DD-RSH-CAM predicts that Na_i in HfO2 [Pca2_1] has a Na–O nearest-neighbour bond length for charge +1 of 1.98 Å.